{"formula": "Sc2TiN3", "sg": "C2/m", "xc": "r2SCAN", "formation energy from the elements [eV atom⁻¹]": -2.1}
{"formula": "rhombohedral BaY₇Mo₈F₄₈", "sg": "No. 148", "xc": "r2SCAN", "remark": "the magnetic order is undecided", "magnetic moment [μ_B/atom]": 0.2}